Calculated properties

gas-phase dissociative electron attachment e⁻ + CuCp(CNMe) → CuCp + CNMe⁻ (as loosely held pieces), CNMe: methyl isocyanide | B2GP-PLYP-D3(BJ)//ωB97X-D3(BJ) (remark: not checked against measurements) | thermochemical threshold Eth(0 K): 2.54 eV
e + AlCl₂(NCO) → Cl + AlCl(NCO)+ + 2e (dissociative ionization, gas phase) | B2GP-PLYP-D3(BJ)//ωB97X-D3(BJ) (remark: not checked against measurements) | thermochemical threshold Eth(0 K): 12.65 eV